Simulation summary

crystal & theory & work of separation [J/m²] & shortest distance across [Å] & contact potential [eV] \\
\hline
Hf$_5$Al$_3$N (10$\bar{1}$0) (P6$_3$/mcm)/Al (110) (Fm$\bar{3}$m) junction & r2SCAN+rVV10 & 2.79 & 2.61 & 0.495 \\